[r²SCAN+SOC] ordered Ga₀.₅Al₁.₅PBi [R3m], ε_biax = +1.5% in the (0001) plane, all other strains zero: calculated band gap = 0.00 eV
[PBE0] SiC [Imm2], +2.25% (010) biaxial strain: calculated band gap = 1.93 eV; vs lab value: unstrained SiC (6H): band gap 3.02 eV (below 5 K)